First-principles data

Formula & Symmetry & System & Theory & Result \\
\hline
Mg2RuIrZn2 & Amm2 & 1 + 1 superlattice & GGA-PBEsol & magnetic moment 0.1 μB/atom \\
rhombohedral Ti$_3$Ag$_3$Pt$_2$ & R$\bar{3}$m, #166 & SL with (m, n) = (2, 2) & EAM (force field) & V/N 16 A^3/atom \\
orthorhombic TiCoSi & Pnma, #62 & - & HSE & computed band gap E$_g$ 0.0 eV \\
orthorhombic Pt$_2$B & Pnnm, #58 & - & mBEEF & formation energy -0.2 eV/atom \\
orthorhombic LaPrFe$_2$Ge$_6$ & Pmn2$_1$, #31 & SL with (m, n) = (2, 2) & GGA-PBEsol & density of states N(E) averaged over approximately E$_F$ ± 0.4 eV 1.030 states/eV per atom; spin polarisation in the vicinity of the Fermi level 52.86 %; maximum site-projected spin moment 1.976 μB \\
hexagonal NbB$_2$ & - & - & PET-OMAD-S (machine-learned potential) & bulk modulus 253 GPa \\
orthorhombic Hf$_2$MnNi$_2$ & Immm, #71 & - & GGA-PBEsol & formation energy -0.3 eV/atom \\
CrB-type YGe & Cmcm & - & r²SCAN & density of states N(E) averaged over approximately E$_F$ ± 0.4 eV 0.473 states/eV per atom \\